Calculated properties

formula & space group & method & remark & highest Γ-point phonon frequency [cm⁻¹] \\
\hline
Sr$_{2}$Cd$_{4}$AlInSi$_{2}$ & C2, #5 & PET-MAD-S 1.6 (machine-learned potential) & without LO-TO splitting & 316 \\